Calculated properties

(110) face of silicon with one hydrogen atom chemisorbed on each outermost atom, band of the bend of SiH bonded to three Si (8 modes per cell) at the reacting site after the step Si-H* + MoO2Cl2 → Si-MoO2Cl* + HCl, 1.3 nm² per periodic cell | r²SCAN+rVV10 (remark: the product may have lower forms) | harmonic wavenumber (intensity-weighted mean) 628 cm-1 | harmonic wavenumber with D in place of H 470 cm-1